HISS gives P on Si's site near the interface of SiO2 on Si(001) (model 3) (0.3 Å from interface 1 on the Si side) (remark: one site in one model; one charge is only metastable; the same calculation in HSE06 missed its lab check) an ε(0/-1) − E_VBM, Si of 1.52 eV.

TASK predicts that an O vacancy near the interface of HfO2/SiO2 on Si(001) (model 2) (2.6 Å into the amorphous SiO2 from interface 1, the upper (001) face of Si against SiO2) (remark: one site in one model; one charge is only metastable; the same calculation in HSE06 missed its lab check) has an ε(+2/+1) − E_VBM, Si of -0.79 eV, an ε(+2/0) − E_VBM, Si of -1.10 eV and an ε(+1/0) − E_VBM, Si of -1.41 eV.